Calculated properties

According to one-shot HSE06 on r2SCAN+rVV10 orbitals and geometries, an antipolar Pbca HfO2 (100) slab in vacuum (6 cation layers) (orientation referred to a 10.0 Å × 5.2 Å × 5.0 Å cell, in-plane strain εxx = εyy = +3%, uncovered faces) (remark: not checked against measurements; it may have no barrier to the lower form; only metastable; the k-mesh can miss a band edge) has an E_vac − E_CBM(bulk) averaged over both faces of 2.89 eV.
According to HSE06 on r2SCAN+rVV10 geometries, a free-standing (101) slab of tetragonal (P42/nmc) ZrO2 with 3 cation layers (hkl relative to a 3.6 Å × 3.6 Å × 5.2 Å cell, unpassivated) (remark: not checked against measurements; the k-mesh can miss a band edge) has an E_vac − E_CBM(bulk) averaged over both faces of 2.58 eV.